1. RhSi [Pnma], Br migration by the interstitial mechanism, at rest Br takes a site of Si and pushes that atom out, in the fastest direction, along [010]: r2SCAN+rVV10 + harmonic transition-state theory on rescaled r2SCAN geometries and vibrations (remark: not checked against measurements; the lowest interstitial has a host atom off its site, which may take a high barrier to reach; the small cell strains the interstitial, raising its energy; the small cell strains the saddle, raising its energy; a lower path may have been missed; most of the impurity would be trapped at vacancies, so a measured diffusivity would be lower) base-10 logarithm of the diffusivity D (m²/s) at 100 °C -36.7, base-10 logarithm of the diffusivity D (m²/s) at 400 °C -23.4, base-10 logarithm of the diffusivity D (m²/s) at 800 °C -17.3, Arrhenius activation energy E<sub>a</sub> of diffusion at 400 °C 2.21 eV, log10 D<sub>0</sub> (D<sub>0</sub> in m²/s, T = 400 °C) -6.9